We ran PET-OMat-S (machine-learned potential) on rhombohedral GaAgMgBa (R3m, No. 160) and found that its minimum optical phonon frequency ω_min at the Γ point (imaginary modes negative) is 56.05 cm^-1.

We ran PET-OMAD-S+D3(BJ) (machine-learned potential) on Sc2Sb2Se3Te3 (Cm) and found that its minimum optical phonon frequency ω_min at the Γ point (imaginary modes negative) is 51.26 cm^-1.

We ran DFT (PBEsol) on V2WB6 (P6/mmm) and found that its minimum optical phonon frequency ω_min at the Γ point (imaginary modes negative) is 133.5 cm^-1.

We ran DFT (PBEsol) on monoclinic AlPt6Y2 (C2/m, No. 12) and found that its minimum optical phonon frequency ω_min at the Γ point (imaginary modes negative) is 54.87 cm^-1.

We ran PET-MAD-S 1.6 (machine-learned potential) on orthorhombic AlGaZn2La (Imm2, No. 44) and found that its minimum optical phonon frequency ω_min at the Γ point (imaginary modes negative) is 59.13 cm^-1.

We ran DFT (PBEsol) on tetragonal AlRh2Ti (I4/mmm, No. 139) and found that its minimum optical phonon frequency ω_min at the Γ point (imaginary modes negative) is 146.8 cm^-1.

We ran SevenNet-l3i5 (machine-learned potential) on monoclinic CoV10 (C2/m, No. 12) and found that its minimum optical phonon frequency ω_min at the Γ point (imaginary modes negative) is 112.6 cm^-1.

When Fe2PtNi4 (Cm) is calculated with EAM (force field), the minimum optical phonon frequency ω_min at the Γ point (imaginary modes negative) is 83.13 cm^-1.

We ran PET-OMAD-S (machine-learned potential) on Mg2Zn2Al (P4/mbm) and found that its minimum optical phonon frequency ω_min at the Γ point (imaginary modes negative) is 83.33 cm^-1.

When WInO4 (Cmmm) is calculated with DFT (PBEsol), the minimum optical phonon frequency ω_min at the Γ point (imaginary modes negative) is 96.43 cm^-1.

We ran DFT (PBEsol) on monoclinic Pd7MgSb2As2 (C2/m, No. 12) (remark: doubtful: it relaxed to a cell whose proportions differ from the given one's by over 8%) and found that its minimum optical phonon frequency ω_min at the Γ point (imaginary modes negative) is 29.40 cm^-1.

When Mg2YPd (Cmcm) is calculated with PET-OMat-S (machine-learned potential), the minimum optical phonon frequency ω_min at the Γ point (imaginary modes negative) is 70.08 cm^-1.